DFT results

TiNbPt2 (Cmmm) by r2SCAN meta-GGA => Fermi-level DOS including spin-orbit effects 0.56 per eV per atom, binding energy per atom relative to free atoms (SOC included) 6.14 eV per atom